Computed values

We ran r2SCAN+rVV10 on one N2 molecule on free-standing graphene with a divacancy whose 4 rim atoms are replaced by O (in its physisorption well) and found that its N-N bond length in the molecule is 1.099 Å, its largest displacement of an atom of the sheet is 0.03 Å and its net spin moment is 0.00 μB.